formula & symmetry & system & method & remark & isotropic ¹¹B hyperfine coupling a [MHz] & axial ¹¹B hyperfine coupling b (A∥ = a + 2b) [MHz] \\
\hline
boron nitride (BN) & F-43m & C-for-N substitution, charge 0, spin 1/2, about C3v symmetry, nucleus: B with 4 N at 1.56 to 1.57 Å, 2.91 Å from the atom with the most spin, mean of 3 alike & HSE & in a test radical the isotropic part was over 25% off the all-electron value & -3.12 & 0.54 \\